When Sn4C5 in I4/m is calculated with DFT (r2SCAN), the enthalpy of formation is 1.70 eV atom⁻¹.
We ran DFT (PBEsol) on VAu in P4/nmm (P = 8 GPa) and found that its mean density of states in a window of roughly ±0.2 eV centred on E_F is 1.157 states/eV per atom, its mean Fermi velocity ⟨v_F⟩ is 2.380 10⁵ m/s, its spin polarisation in the vicinity of the Fermi level is 9.83 % and its largest on-site spin moment is 0.300 μB.